Relaxed structures from a DFT study of atomic I adsorbed on Si-terminated tetragonal WSi2(112) precovered with 9.6 CO per nm²

They can include metastable forms and reference structures, such as a clean host or a free molecule. Learned potentials proposed many of the starting structures, and made any amorphous part.

A slab (C12IO12Si60W24), relaxed in rev-vdW-DF2 with the first 48 atoms held:
109
Lattice="12.8777 0 0 -3.2607 9.6582 0 0 0 25" pbc="T T F"
Si 3.079 3.092 6
Si 9.518 3.092 6
Si -0.154 6.311 6
Si 6.285 6.311 6
Si 3.051 9.531 6
Si 9.49 9.531 6
Si 5.51 2.3 6.67
Si 11.949 2.3 6.67
Si 2.276 5.519 6.67
Si 8.715 5.519 6.67
Si -0.957 8.739 6.67
Si 5.482 8.739 6.67
W 1.479 1.485 7.322
W 7.918 1.485 7.322
W 4.685 4.705 7.322
W 11.124 4.705 7.322
W 1.451 7.924 7.322
W 7.89 7.924 7.322
Si 3.887 0.671 7.973
Si 10.326 0.671 7.973
Si 0.654 3.89 7.973
Si 7.093 3.89 7.973
Si 3.86 7.109 7.973
Si 10.299 7.109 7.973
Si 3.085 3.098 8.643
Si 9.524 3.098 8.643
Si -0.148 6.317 8.643
Si 6.29 6.317 8.643
Si 3.057 9.537 8.643
Si 9.496 9.537 8.643
W 5.493 2.283 9.294
W 11.932 2.283 9.294
W 2.26 5.503 9.294
W 8.699 5.503 9.294
W -0.973 8.722 9.294
W 5.465 8.722 9.294
Si 1.462 1.468 9.946
Si 7.901 1.468 9.946
Si 4.668 4.688 9.946
Si 11.107 4.688 9.946
Si 1.435 7.907 9.946
Si 7.874 7.907 9.946
Si 3.893 0.676 10.616
Si 10.332 0.676 10.616
Si 0.66 3.896 10.616
Si 7.099 3.896 10.616
Si 3.866 7.115 10.616
Si 10.304 7.115 10.616
W 9.505 9.543 11.247
W 3.105 3.083 11.341
W 9.471 3.067 11.349
W -0.16 6.307 11.306
W 6.307 6.315 11.322
W 3.013 9.51 11.331
Si 8.803 5.451 11.823
Si 5.487 2.264 11.879
Si -0.982 8.677 11.917
Si 5.427 8.729 11.931
Si 2.257 5.523 11.969
Si 11.911 2.262 12.066
Si 1.416 1.533 12.55
Si 7.968 8.151 12.516
Si 4.699 4.756 12.569
Si 7.872 1.511 12.719
Si 11.143 4.712 12.696
Si 1.429 7.903 12.701
W 0.707 3.954 13.178
W 3.827 0.635 13.346
W 10.233 0.69 13.288
W 10.297 7.067 13.257
W 7.074 3.898 13.373
W 3.9 7.111 13.378
Si 7.758 6.263 13.827
Si 6.336 0.01 13.865
Si 2.907 2.982 13.946
Si 9.705 3.173 13.924
Si -0.23 6.286 13.918
Si -1.808 9.235 14.306
Si 5.198 2.587 14.436
Si 6.157 8.025 14.388
Si 2.391 5.376 14.713
Si 12.234 0.702 14.794
Si 5.402 5.534 14.9
C 9.3 0.857 15.054
C 4.091 0.01 15.22
C 10.032 6.559 15.183
Si -0.122 2.945 15.289
C 7.659 3.743 15.294
C 3.562 7.763 15.261
C 0.922 6.302 15.596
C 10.903 3.367 15.789
C 3.858 4.94 16.048
O 8.79 0.935 16.106
C 6.268 7.013 16.077
C -1.648 8.944 16.226
C 5.271 2.375 16.291
O 9.881 6.281 16.305
O 0.99 9.348 16.334
O 7.821 3.743 16.449
O 3.453 7.974 16.408
C 11.809 0.291 16.57
O 0.527 6.465 16.71
O 10.413 3.54 16.845
O 3.817 4.837 17.238
O 6.745 7.029 17.166
O -1.698 8.644 17.328
O 5.26 2.325 17.433
I 1.168 2.915 17.433
O 11.573 0.06 17.668

A slab (C12IO12Si60W24), relaxed in rev-vdW-DF2 with the first 48 atoms held:
109
Lattice="12.8777 0 0 -3.2607 9.6582 0 0 0 25" pbc="T T F"
Si 3.079 3.092 6
Si 9.518 3.092 6
Si -0.154 6.311 6
Si 6.285 6.311 6
Si 3.051 9.531 6
Si 9.49 9.531 6
Si 5.51 2.3 6.67
Si 11.949 2.3 6.67
Si 2.276 5.519 6.67
Si 8.715 5.519 6.67
Si -0.957 8.739 6.67
Si 5.482 8.739 6.67
W 1.479 1.485 7.322
W 7.918 1.485 7.322
W 4.685 4.705 7.322
W 11.124 4.705 7.322
W 1.451 7.924 7.322
W 7.89 7.924 7.322
Si 3.887 0.671 7.973
Si 10.326 0.671 7.973
Si 0.654 3.89 7.973
Si 7.093 3.89 7.973
Si 3.86 7.109 7.973
Si 10.299 7.109 7.973
Si 3.085 3.098 8.643
Si 9.524 3.098 8.643
Si -0.148 6.317 8.643
Si 6.29 6.317 8.643
Si 3.057 9.537 8.643
Si 9.496 9.537 8.643
W 5.493 2.283 9.294
W 11.932 2.283 9.294
W 2.26 5.503 9.294
W 8.699 5.503 9.294
W -0.973 8.722 9.294
W 5.465 8.722 9.294
Si 1.462 1.468 9.946
Si 7.901 1.468 9.946
Si 4.668 4.688 9.946
Si 11.107 4.688 9.946
Si 1.435 7.907 9.946
Si 7.874 7.907 9.946
Si 3.893 0.676 10.616
Si 10.332 0.676 10.616
Si 0.66 3.896 10.616
Si 7.099 3.896 10.616
Si 3.866 7.115 10.616
Si 10.304 7.115 10.616
W 9.463 3.095 11.341
W -0.166 6.325 11.304
W 6.299 6.314 11.316
W 3.06 9.491 11.262
W 9.501 9.54 11.277
W 3.08 3.072 11.371
Si 8.79 5.478 11.828
Si 5.492 2.241 11.887
Si 5.428 8.727 11.909
Si 2.254 5.498 11.979
Si -0.959 8.708 11.986
Si 11.89 2.263 12.087
Si 4.707 4.757 12.528
Si 7.931 8.147 12.52
Si 1.341 1.514 12.625
Si 7.849 1.514 12.697
Si 11.13 4.729 12.691
Si 1.477 7.891 12.654
W 0.655 4.004 13.181
W 4.031 0.603 13.253
W 10.15 0.708 13.282
W 10.271 7.112 13.277
W 7.049 3.902 13.397
W 3.908 7.095 13.377
Si 3.179 9.642 13.809
Si 9.62 3.186 13.89
Si 7.839 6.247 13.888
Si -0.244 6.333 13.896
Si 2.826 2.935 14.124
Si -2.539 9.332 14.325
C 2.254 1.132 14.36
Si 5.182 2.55 14.429
Si 6.171 8.007 14.367
Si 2.353 5.386 14.718
Si 5.372 5.506 14.889
C 9.199 0.859 15.036
Si 11.851 0.982 15.015
C 0.978 9.463 15.07
C 7.536 3.668 15.331
C 10.251 7.001 15.292
C 3.61 7.725 15.266
Si -0.258 3.171 15.376
O 1.793 0.395 15.459
C 0.902 6.333 15.589
C 10.768 3.758 15.655
C 3.835 4.905 16.049
O 8.688 0.93 16.089
C 6.287 6.971 16.051
O 1.044 9.106 16.172
C 5.18 2.249 16.286
O 3.531 7.949 16.412
O 7.676 3.603 16.486
O 10.222 7.041 16.455
O 10.242 4.281 16.577
C 11.659 0.279 16.735
O 0.481 6.474 16.693
O 6.765 6.973 17.14
O 3.796 4.777 17.236
O 5.017 2.039 17.397
I 0.857 3.202 17.589
O 8.35 9.594 17.823

A slab (C12IO12Si60W24), relaxed in rev-vdW-DF2 with the first 48 atoms held:
109
Lattice="12.8777 0 0 -3.2607 9.6582 0 0 0 25" pbc="T T F"
Si 3.079 3.092 6
Si 9.518 3.092 6
Si -0.154 6.311 6
Si 6.285 6.311 6
Si 3.051 9.531 6
Si 9.49 9.531 6
Si 5.51 2.3 6.67
Si 11.949 2.3 6.67
Si 2.276 5.519 6.67
Si 8.715 5.519 6.67
Si -0.957 8.739 6.67
Si 5.482 8.739 6.67
W 1.479 1.485 7.322
W 7.918 1.485 7.322
W 4.685 4.705 7.322
W 11.124 4.705 7.322
W 1.451 7.924 7.322
W 7.89 7.924 7.322
Si 3.887 0.671 7.973
Si 10.326 0.671 7.973
Si 0.654 3.89 7.973
Si 7.093 3.89 7.973
Si 3.86 7.109 7.973
Si 10.299 7.109 7.973
Si 3.085 3.098 8.643
Si 9.524 3.098 8.643
Si -0.148 6.317 8.643
Si 6.29 6.317 8.643
Si 3.057 9.537 8.643
Si 9.496 9.537 8.643
W 5.493 2.283 9.294
W 11.932 2.283 9.294
W 2.26 5.503 9.294
W 8.699 5.503 9.294
W -0.973 8.722 9.294
W 5.465 8.722 9.294
Si 1.462 1.468 9.946
Si 7.901 1.468 9.946
Si 4.668 4.688 9.946
Si 11.107 4.688 9.946
Si 1.435 7.907 9.946
Si 7.874 7.907 9.946
Si 3.893 0.676 10.616
Si 10.332 0.676 10.616
Si 0.66 3.896 10.616
Si 7.099 3.896 10.616
Si 3.866 7.115 10.616
Si 10.304 7.115 10.616
W 9.505 9.543 11.247
W 3.105 3.083 11.341
W 9.471 3.066 11.349
W -0.16 6.308 11.307
W 6.307 6.316 11.321
W 3.013 9.51 11.331
Si 8.802 5.45 11.823
Si 5.487 2.264 11.879
Si -0.982 8.678 11.918
Si 5.427 8.73 11.931
Si 2.257 5.524 11.968
Si 11.912 2.262 12.065
Si 1.417 1.532 12.549
Si 7.968 8.15 12.514
Si 4.699 4.757 12.569
Si 7.873 1.511 12.722
Si 11.142 4.711 12.694
Si 1.429 7.906 12.702
W 0.708 3.954 13.177
W 10.236 0.689 13.289
W 10.297 7.065 13.256
W 3.827 0.638 13.351
W 7.075 3.899 13.37
W 3.901 7.112 13.376
Si 7.755 6.264 13.826
Si 6.335 0.012 13.865
Si 2.907 2.985 13.945
Si 9.712 3.17 13.926
Si -0.231 6.284 13.918
Si -1.798 9.227 14.311
Si 5.197 2.598 14.437
Si 6.157 8.025 14.389
Si 2.389 5.382 14.709
Si 12.243 0.693 14.789
Si 5.402 5.536 14.903
C 9.307 0.852 15.058
C 4.092 0.046 15.237
C 10.035 6.541 15.177
Si -0.114 2.938 15.286
C 7.678 3.745 15.286
C 3.558 7.777 15.255
C 0.927 6.318 15.59
C 10.91 3.349 15.795
O 8.799 0.928 16.11
C 3.848 4.957 16.052
C 6.262 7.02 16.081
C -1.638 8.918 16.224
C 5.274 2.424 16.296
O 9.888 6.25 16.297
O 7.844 3.749 16.441
O 3.443 7.989 16.401
O 0.992 9.407 16.357
C 11.83 0.275 16.567
O 0.543 6.5 16.706
O 10.421 3.505 16.854
O 3.802 4.873 17.242
O 6.733 7.038 17.172
O -1.687 8.607 17.323
O 5.279 2.4 17.439
I 1.181 2.906 17.428
O 11.608 0.033 17.666

A slab (C12IO12Si60W24), relaxed in rev-vdW-DF2 with the first 48 atoms held:
109
Lattice="12.8777 0 0 -3.2607 9.6582 0 0 0 25" pbc="T T F"
Si 3.079 3.092 6
Si 9.518 3.092 6
Si -0.154 6.311 6
Si 6.285 6.311 6
Si 3.051 9.531 6
Si 9.49 9.531 6
Si 5.51 2.3 6.67
Si 11.949 2.3 6.67
Si 2.276 5.519 6.67
Si 8.715 5.519 6.67
Si -0.957 8.739 6.67
Si 5.482 8.739 6.67
W 1.479 1.485 7.322
W 7.918 1.485 7.322
W 4.685 4.705 7.322
W 11.124 4.705 7.322
W 1.451 7.924 7.322
W 7.89 7.924 7.322
Si 3.887 0.671 7.973
Si 10.326 0.671 7.973
Si 0.654 3.89 7.973
Si 7.093 3.89 7.973
Si 3.86 7.109 7.973
Si 10.299 7.109 7.973
Si 3.085 3.098 8.643
Si 9.524 3.098 8.643
Si -0.148 6.317 8.643
Si 6.29 6.317 8.643
Si 3.057 9.537 8.643
Si 9.496 9.537 8.643
W 5.493 2.283 9.294
W 11.932 2.283 9.294
W 2.26 5.503 9.294
W 8.699 5.503 9.294
W -0.973 8.722 9.294
W 5.465 8.722 9.294
Si 1.462 1.468 9.946
Si 7.901 1.468 9.946
Si 4.668 4.688 9.946
Si 11.107 4.688 9.946
Si 1.435 7.907 9.946
Si 7.874 7.907 9.946
Si 3.893 0.676 10.616
Si 10.332 0.676 10.616
Si 0.66 3.896 10.616
Si 7.099 3.896 10.616
Si 3.866 7.115 10.616
Si 10.304 7.115 10.616
W 9.512 3.088 11.233
W 3.046 3.083 11.324
W -0.148 6.313 11.315
W 6.264 6.295 11.308
W 3.048 9.543 11.31
W 9.482 9.514 11.351
Si 5.422 2.392 11.822
Si 11.924 2.291 11.94
Si 2.276 5.495 11.929
Si 8.724 5.462 11.911
Si -0.985 8.727 11.863
Si 5.475 8.702 11.919
Si 8.102 1.509 12.448
Si 1.506 7.953 12.583
Si 1.463 1.474 12.707
Si 7.874 7.932 12.685
Si 4.632 4.652 12.782
Si 10.985 4.517 12.904
W 10.358 0.695 13.311
W 7.08 3.87 13.28
W 10.311 7.046 13.345
W 3.895 0.636 13.397
W 0.673 3.933 13.357
W 3.903 7.182 13.398
Si 6.248 1.326 13.809
Si 6.247 6.301 13.776
Si -0.054 6.38 13.798
Si 3.038 3.073 13.966
Si 9.593 9.453 13.954
Si 9.379 3.098 14.172
Si 4.767 9.44 14.436
Si -0.877 8.634 14.501
Si 8.336 5.912 14.628
Si 11.799 2.402 14.658
Si 2.26 5.697 14.686
Si 2.248 8.626 14.915
C 10.775 6.199 15.084
C 10.416 0.003 15.199
C 6.581 3.473 15.193
C 3.839 1.186 15.339
C 4.533 6.91 15.293
C 0.516 3.977 15.375
C 0.144 1.163 15.468
C 3.238 4.278 15.638
C 10.312 2.943 15.906
C 1.654 7.05 16.019
O -1.775 5.742 16.118
C 3.73 9.501 16.109
O 6.342 3.235 16.304
O 7.224 9.33 16.317
O 4.784 6.786 16.43
C -1.052 8.575 16.357
O 0.792 1.066 16.469
O 3.884 1.371 16.488
O 0.5 4.018 16.541
O 3.666 4.103 16.722
O 10.147 2.962 17.081
I 8.072 6.054 17.078
O 6.995 0.264 17.216
O 1.363 6.944 17.173
O -1.073 8.383 17.485

A slab (C12O12Si60W24), relaxed in rev-vdW-DF2 with the first 48 atoms held:
108
Lattice="12.8777 0 0 -3.2607 9.6582 0 0 0 25" pbc="T T F"
Si 3.079 3.092 6
Si 9.518 3.092 6
Si -0.154 6.311 6
Si 6.285 6.311 6
Si 3.051 9.531 6
Si 9.49 9.531 6
Si 5.51 2.3 6.67
Si 11.949 2.3 6.67
Si 2.276 5.519 6.67
Si 8.715 5.519 6.67
Si -0.957 8.739 6.67
Si 5.482 8.739 6.67
W 1.479 1.485 7.322
W 7.918 1.485 7.322
W 4.685 4.705 7.322
W 11.124 4.705 7.322
W 1.451 7.924 7.322
W 7.89 7.924 7.322
Si 3.887 0.671 7.973
Si 10.326 0.671 7.973
Si 0.654 3.89 7.973
Si 7.093 3.89 7.973
Si 3.86 7.109 7.973
Si 10.299 7.109 7.973
Si 3.085 3.098 8.643
Si 9.524 3.098 8.643
Si -0.148 6.317 8.643
Si 6.29 6.317 8.643
Si 3.057 9.537 8.643
Si 9.496 9.537 8.643
W 5.493 2.283 9.294
W 11.932 2.283 9.294
W 2.26 5.503 9.294
W 8.699 5.503 9.294
W -0.973 8.722 9.294
W 5.465 8.722 9.294
Si 1.462 1.468 9.946
Si 7.901 1.468 9.946
Si 4.668 4.688 9.946
Si 11.107 4.688 9.946
Si 1.435 7.907 9.946
Si 7.874 7.907 9.946
Si 3.893 0.676 10.616
Si 10.332 0.676 10.616
Si 0.66 3.896 10.616
Si 7.099 3.896 10.616
Si 3.866 7.115 10.616
Si 10.304 7.115 10.616
W 9.506 9.542 11.242
W 3.108 3.078 11.334
W 9.467 3.058 11.308
W -0.161 6.31 11.301
W 6.304 6.317 11.322
W 3.017 9.512 11.33
Si 8.818 5.437 11.834
Si 5.491 2.265 11.876
Si -0.982 8.675 11.926
Si 5.433 8.733 11.935
Si 2.25 5.517 11.963
Si 11.9 2.278 12.067
Si 1.411 1.543 12.544
Si 7.974 8.164 12.531
Si 4.705 4.759 12.572
Si 7.899 1.523 12.72
Si 1.429 7.905 12.698
Si 11.15 4.691 12.761
W 0.728 3.957 13.178
W 10.297 7.07 13.249
W 3.829 0.63 13.338
W 10.244 0.697 13.299
W 7.061 3.905 13.352
W 3.892 7.112 13.384
Si 7.736 6.266 13.818
Si 6.349 0.017 13.861
Si 2.938 2.983 13.94
Si 9.717 3.179 13.88
Si -0.228 6.279 13.912
Si -1.873 9.264 14.283
Si 5.232 2.558 14.432
Si 6.146 8.033 14.394
Si 2.377 5.38 14.67
Si 12.262 0.928 14.806
Si 5.371 5.507 14.94
C 9.373 0.882 15.097
C 7.766 3.762 15.243
C 10.11 6.478 15.162
C 0.825 9.656 15.209
C 3.563 7.726 15.276
Si 0.504 2.882 15.523
C 0.928 6.277 15.606
C 3.768 4.83 16.021
C 6.267 7.014 16.079
O 8.889 0.969 16.158
C -1.658 8.965 16.201
C 5.364 2.348 16.284
O 10.014 6.136 16.27
O 0.996 9.336 16.322
O 7.987 3.77 16.392
O 3.45 7.932 16.422
C 11.925 0.423 16.587
C -0.945 3.426 16.552
O 0.53 6.401 16.724
O 3.631 4.585 17.184
O 6.779 7.038 17.153
O -1.691 8.641 17.297
O 5.413 2.334 17.425
O 11.216 3.68 17.421
O 11.688 0.217 17.692
